Simulation summary

Q: What does PET-MAD-S 1.6 (machine-learned potential) give for TiAg (C2/m, no. 12)?
A: The ΔH_mix from the P63/mmc end members Ti and Ag is 119.7 meV/atom.